HSE06 on r2SCAN geometries predicts that an O atom (bonded to 2 Ga and 1 Zn; 3.84 Å from the defect) at an O vacancy (charge 0; the missing O was bonded to 1 Ga and 2 Zn; nearest metals Zn at 1.6 Å, Ga at 1.7 Å, Zn at 1.8 Å, Zn at 2.7 Å and Zn at 3.3 Å) in amorphous InGaZnO4 (remark: such values missed their lab check; a learned potential made the glass) has a C_Q (e²qQ/h) of ¹⁷O of 5.25 MHz.